SiO₂ on (110) silicon, Si atom (bonded to 1 O at 1.62 Å and 3 Si at 2.33 to 2.34 Å; bonded to the added O; 9.0 Å into the Si from the interface) at interstitial O (charge 0; 7.9 Å into the Si from the interface) in a stack by HSE06 ΔSCF (remark: atoms' shifts narrowly missed their lab check; one small model of the interface; the frozen core made Si's shifts 12% too large in test molecules) → Si 2p BE shift (zero at the mean line inside defect-free Si) 0.58 eV